[r²SCAN shifted to the HSE06 gap] KCeF5 [Immm]: refractive index n_a at 589 nm = 1.37, RI at 589 nm (along b) = 1.44, refractive index along the c axis at 589 nm = 1.45
[r²SCAN+rVV10] Nb3 Te4 [P6_3/m] (remark: metallic, and in good metals electrons carry most of the heat): charge-carrier thermal conductivity LσT at room temperature calculated with r²SCAN = 1.6 W/(m·K), bulk-to-shear modulus ratio = 1.61, v_l = 4.10 km s⁻¹, speed of sound (transverse waves) = 2.39 km s⁻¹, mean sound speed = 2.65 km s⁻¹, θ_Debye = 266 K, κ_L,min = 0.56 W/(m·K)
[r2SCAN] Bi1 In1 Ti1 [Ima2]: shortest Ti–Ti bond length = 2.83 Å, nearest-neighbour Ti–In distance = 2.97 Å, nearest-neighbour Ti–Bi distance = 3.01 Å
[r2SCAN] Ba2 Ga3 Mn1 Pt4 [P-4m2]: intraband plasma frequency = 3.68 eV, Fermi-surface rms average of v_F = 5.15 ×10⁵ m/s, ρλ = 20.0 ×10⁻¹⁶ Ω m², minimum plasma frequency = 3.01 eV, ω_p,max = 3.97 eV, best-axis ρλ = 17.5 ×10⁻¹⁶ Ω m²